Simulation summary

* amorphous Al2O3 film surface with an areal OH density of 7.2/nm², Mo(CO)6 adsorbed on a full inhibitor layer of ethanol (bound by EtOH + OH* → C2H5O* + H2O; 5.4 per nm²), less one molecule per cell,, supercell area of 1.11 nm²: r2SCAN+rVV10 (remark: one patch of a glass that a learned potential made; the slab has a lower form) shortest distance from the molecule's O to the surface's Al 2.33 Å, height of the precursor's Mo above the undisturbed layer's top heavy atom 1.4 Å, net Bader charge of the adsorbed molecule -0.04 e